Calculated properties

- neon–mercury neutral-atom pair in isolation, lowest electronic state found, relative to the separated-atom limit: scalar-relativistic ωB97M-V (remark: not checked against measurements) interaction energy ΔE_int at 2 Å 1.933 eV, interaction energy ΔE_int at 2.2 Å 0.946 eV, interaction energy ΔE_int at 2.4 Å 0.461 eV, interaction energy ΔE_int at 2.6 Å 0.219 eV, interaction energy ΔE_int at 2.8 Å 0.098 eV, interaction energy ΔE_int at 3 Å 0.039 eV
- zinc–technetium neutral-atom pair in isolation, lowest electronic state found, relative to the separated-atom limit: scalar-relativistic LDA (remark: not checked against measurements) interaction energy ΔE_int at 2.2 Å -0.618 eV, interaction energy ΔE_int at 2.4 Å -0.949 eV
- cobalt–tungsten neutral-atom pair in isolation, lowest electronic state found, relative to the separated-atom limit: scalar-relativistic ωB97M-V (remark: not checked against measurements; lacks spin-orbit coupling, which matters here) interaction energy ΔE_int at 1 Å 129.5 eV, interaction energy ΔE_int at 1.1 Å 75.74 eV, interaction energy ΔE_int at 1.2 Å 43.72 eV, interaction energy ΔE_int at 1.3 Å 24.69 eV, interaction energy ΔE_int at 1.4 Å 13.57 eV, interaction energy ΔE_int at 1.5 Å 7.193 eV
- aluminum–iodine neutral-atom pair in isolation, lowest electronic state found, relative to the separated-atom limit: scalar-relativistic MP2 (remark: not checked against measurements) interaction energy ΔE_int at 1.3 Å 39.18 eV, interaction energy ΔE_int at 1.4 Å 26.48 eV, interaction energy ΔE_int at 1.5 Å 17.21 eV, interaction energy ΔE_int at 1.6 Å 10.49 eV, interaction energy ΔE_int at 1.8 Å 2.283 eV, interaction energy ΔE_int at 2 Å -1.668 eV